Computed values

Ru(0001), with a full layer of H in fcc hollows, Si atom (bonded to 3 O and C) of intact adsorbed (3-aminopropyl)triethoxysilane, coverage 0.63 per nm²; r2SCAN+rVV10 (remark: at best metastable, as a reacted form is lower); minimum Si–O bond length: 1.63 Å; max. Si-O bond distance: 1.64 Å; internuclear distance of the silicon-carbon bond: 1.86 Å; vertical position with respect to the top non-H surface atom prior to adsorption: 5.0 Å